Calculated properties

DD-PBE0 on HSE06 geometries run on GaN, Mn–Li defect pair (Mn_Ga–Li_Ga), charge 0, spin 1, about Cs symmetry, nucleus: Ga with 4 N at 1.93 to 2.01 Å, 3.2 Å from the atom with the most spin, mean of 2 alike (remark: the isotropic part lacks core polarization) finished: Fermi contact term for ⁶⁹Ga = 25.7 MHz, axial hyperfine coupling constant b of ⁶⁹Ga (with A∥ = a + 2b) = 2.09 MHz
PBEsol on HSE06 geometries run on beta-Ga2O3 [#12], Si–Li defect pair (Si_Ga–Li_Ga), charge 0, spin 1/2, on the Ga site with 4 O at a mean 1.84 Å and the Ga site with 4 O at a mean 1.84 Å, about C1 symmetry, nucleus: Ga with 4 O at 1.81 to 1.89 Å, 1.89 Å from the atom with the most spin (remark: the isotropic part lacks core polarization) finished: Fermi contact term for ⁶⁹Ga = -71.8 MHz, axial hyperfine coupling constant b of ⁶⁹Ga (with A∥ = a + 2b) = 1.47 MHz
HSE run on GaP, Zr dopant on a Ga site (Zr_Ga), charge -1, spin 1, about Td symmetry, nucleus: Ga with 4 P at 2.35 to 2.36 Å, 7.72 Å from the atom with the most spin, mean of 12 alike (remark: the isotropic part lacks core polarization) finished: Fermi contact term for ⁶⁹Ga = 4.85 MHz, axial hyperfine coupling constant b of ⁶⁹Ga (with A∥ = a + 2b) = 0.17 MHz
PBEsol on HSE06 geometries run on GaAs, Si–O defect pair (Si_Ga–O_As), charge +1, spin 1/2, about C1 symmetry, nucleus: Ga with 4 As at 2.45 to 2.46 Å, 4.08 Å from the atom with the most spin (remark: this charge is never the stable one; the isotropic part lacks core polarization) finished: Fermi contact term for ⁶⁹Ga = 98.2 MHz, axial hyperfine coupling constant b of ⁶⁹Ga (with A∥ = a + 2b) = 4.40 MHz